compound, space group, system, functional, remark, result, experiment
cotunnite HfO₂, Pnma, -, r²SCAN, without LO-TO splitting, highest phonon wavenumber at q = 0 (without LO–TO splitting) 706 cm^-1, "HfO2 (monoclinic, P21/c): highest zone-centre phonon = 774 cm⁻¹ (highest Raman-active mode, Raman spectroscopy)"
orthorhombic TaZrV₂N₄, Pmm2, -, MACE-MPA-0 (machine-learned potential), -, wavenumber of the lowest-lying optical phonon at the Brillouin zone centre (negative if imaginary) 116.6 cm^-1, -
cubic Be₄Te₃O, P4̄3m, -, PBEsol, -, volume per atom 17.3 Å^3/atom, -
hexagonal LaPtAs, P6̄m2, -, MACE-MPA-0 (machine-learned potential), -, compression modulus 98 GPa, -
tetragonal AlBN₂, P4̄m2, -, PBEsol, -, lattice constant a 2.796 angstrom; cell parameter along the c axis 4.126 angstrom; theoretical density 3.389 g/cm^3; avg. NN distance r_NN 1.693 angstrom, -
orthorhombic Na₃PSe₄, Pmn2₁, in the Ag₃PSe₄ lattice, HSEsol, -, calculated direct band gap 2.387 eV, -
ZnPb5Se6, C2/m, on the lattice of CdPb5Se6, r²SCAN, without LO-TO splitting, highest phonon wavenumber at q = 0 (without LO–TO splitting) 156 cm^-1, -
BaRh2O6, P-31m, -, r²SCAN, -, compression modulus 94 GPa, -
trigonal Sr₃OS₂, P3̄m1, -, PBEsol, -, static dielectric constant 16.9, -
orthorhombic Hf₄CN₃, Pmmm, -, LAK, -, average DOS within approximately ±0.2 eV of the Fermi level 0.272 states/eV per atom, -
Pt2Cd2SSe3, R3m, -, PBEsol, -, volume per atom 19.3 Å^3/atom, -
trigonal CaSnF₆, P312, under 8 GPa, PBEsol, -, static dielectric constant 7.8, -
HfZrSnSe5Te, Cm, -, PBEsol, -, average DOS within approximately ±0.4 eV of the Fermi level 0.213 states/eV per atom, -
LaO2, Immm, -, SOGGA11-X, -, calculated direct band gap 6.713 eV, -
rhombohedral CdZnSeTe, R3m, under biaxial strain of -0.8% in the (101̄0) plane, DD-RSH-CAM, -, calculated bandgap 1.78 eV, -
tetragonal Ca₄Cu₄Sb₃As, I4mm, -, SevenNet-l3i5 (machine-learned potential), -, volume per atom 22.6 Å^3/atom, -
CsRb3TeSe, I212121, -, HSE06, -, theoretical density 3.318 g/cm^3; avg. NN distance r_NN 3.592 angstrom; lattice constant a 8.432 angstrom; unit-cell parameter b 8.431 angstrom; cell parameter along the c axis 16.78 angstrom; average distance between Te and its 8 nearest neighbours 3.710 angstrom, -
orthorhombic Cu₂SiS₂Se, Imm2, -, PET-MAD-S 1.6 (machine-learned potential), -, compression modulus 76 GPa, -
tetragonal Na₂HgSiSe₄, I4̄2m, -, PBEsol, -, Debye temperature Θ_D from the average sound velocity 176.9 K, -
cubic WRu₂Cu, Fm3̄m, -, HISS, without LO-TO splitting, highest phonon wavenumber at q = 0 (without LO–TO splitting) 236 cm^-1, -
orthorhombic Ba₃SnS₄, Pmm2, -, HSE12s+SOC, -, wavenumber of the lowest-lying optical phonon at the Brillouin zone centre (negative if imaginary) 15.87 cm^-1, -
tetragonal MgMoAu₂, P4/mmm, in the MgMoIr₂ lattice, BLYP, -, average DOS within approximately ±0.2 eV of the Fermi level 0.463 states/eV per atom; mean Fermi velocity ⟨v_F⟩ 5.280 10⁵ m/s, -
cubic BeTe, F4̄3m, "ε_[110] = -2.25%, uniaxial", GFN1-xTB (tight binding), -, volume per atom 21.1 Å^3/atom, -
tetragonal ZnAl₂GeN₄, I4̄2m, -, r²SCAN, doubtful: two programs disagree under PBEsol, lattice contribution to the c-axis thermal conductivity at 300 K 70.33 W/mK, -